DFT results

At the HSE06 level, NiBr3 [R-3c] shows a theoretical band gap of 0.00 eV.

According to HSE06, DyHO₂ [P2₁/m, monoclinic] (remark: doubtful) has a theoretical band gap of 5.11 eV.